1. tantalum niobium copper silicide TaNb₄Cu₄Si₄ (I4/m), Ag incorporated on the Cu sublattice (AgCu), 1 in every 8 substituted: r²SCAN-L (remark: doubtful: it includes the strain energy of another functional's geometry) energy of substitution 1.08 eV